DFT results

According to MACE-MPA-0 (machine-learned potential), tetragonal BaEu$_5$Ca$_2$Mg$_4$ (space group I4/mmm, no. 139) has a Θ$_D$ (elastic) of 162.4 K. At the DFT (PBEsol) level, orthorhombic Ba$_2$Br$_5$ (space group Ibam, no. 72) shows a Θ$_D$ (elastic) of 179.4 K. According to DFT (PBEsol), BSiPN4 (space group R3) has a Θ$_D$ (elastic) of 850.1 K. According to DFT (PBEsol), orthorhombic Zr$_2$RuSi$_2$ (space group Immm, no. 71) has a Θ$_D$ (elastic) of 499.8 K. According to PET-OMAD-S (machine-learned potential), cubic In$_4$TeN$_3$ (space group Pm$\bar{3}$m, no. 221) has a Θ$_D$ (elastic) of 343.9 K. According to DFT (PBEsol), orthorhombic Hf$_2$WTiSi$_4$ (space group Pmm2, no. 25) has a Θ$_D$ (elastic) of 365.8 K. At the DFT (PBEsol) level, Na3AuC4N4 (space group R3c) shows a Θ$_D$ (elastic) of 176.8 K. At the DFT (PBEsol) level, monoclinic Y$_5$Ge$_2$O$_{12}$ (space group C2/m, no. 12) shows a Θ$_D$ (elastic) of 522.4 K. According to DFT (PBEsol), ZnSnSe (space group P3m1) has a Θ$_D$ (elastic) of 236.0 K. At the DFT (PBEsol) level, YAgCu (space group I4mm) shows a Θ$_D$ (elastic) of 255.2 K. At the DFT (PBEsol) level, MgPb2SnS4 (space group P2/m) shows a Θ$_D$ (elastic) of 264.9 K. According to DFT (PBEsol), tetragonal TaIr$_2$Ga (space group I4/mmm, no. 139) has a Θ$_D$ (elastic) of 304.4 K. According to PET-OMAD-S (machine-learned potential), cubic Na$_3$LiBr$_4$ (space group Pm$\bar{3}$m, no. 221) has a Θ$_D$ (elastic) of 227.2 K. According to DFT (PBEsol), trigonal RbZnLuBr$_6$ (space group P312, no. 149) has a Θ$_D$ (elastic) of 117.6 K. According to DFT (PBEsol), monoclinic Ba$_2$N$_2$H (space group C2/c, no. 15) has a Θ$_D$ (elastic) of 223.8 K. At the B3LYP level, CaMnS2O8 (space group C2/m) shows a Θ$_D$ (elastic) of 455.4 K.